DFT results

According to r2SCAN on HSE06 geometries, the fluorine–hafnium complex (Fᵢ–Hf_In) in cubic indium(III) oxide (charge +1, spin 1/2, on the In site with 6 O at a mean 2.19 Å, about C1 symmetry, nucleus: In with 6 O at 2.09 to 2.23 Å, 2.13 Å from the atom with the most spin) (remark: a lower, rearranged state exists) has an indium-115 quadrupole coupling constant eQV_zz/h of 127 MHz and a site spin magnetisation (Voronoi-cell integration) of -0.005 electrons.